First-principles data

When the N_O-Na_Zn associate in O1 Zn1 (charge +2, spin 1, about C1 symmetry, nucleus: Zn with 3 O at 1.92 to 1.94 Å and 1 N at 2.10 Å, 2.1 Å from the atom with the most spin) is calculated with DD-PBE0 on HSE06 geometries, the quadrupole coupling constant of ⁶⁷Zn is 34.7 MHz and the spin density integrated over the atom's Voronoi cell is 0.054 electrons.
We ran PBEsol on HSE06 geometries on the Zn_Al-V_O associate in sapphire (Al2O3) (charge 0, spin 1/2, about C1 symmetry, nucleus: Zn with 4 O at 1.96 to 2.17 Å, part of the defect and with the most spin) and found that its quadrupole coupling constant of ⁶⁷Zn is 26.4 MHz and its spin density integrated over the atom's Voronoi cell is 0.257 electrons.